Computed values

TaNiSi (space group R-3m), (11-20) surface, 7.7 Å film
functional: DFT-LDA
remark: doubtful: it includes the strain energy of another functional's geometry
surface energy: 2.41 J/m2

yttrium aluminum sulfide Y3Al2S6 (space group C2/m)
functional: DFT (PBEsol)
calculated band gap: 0.00 eV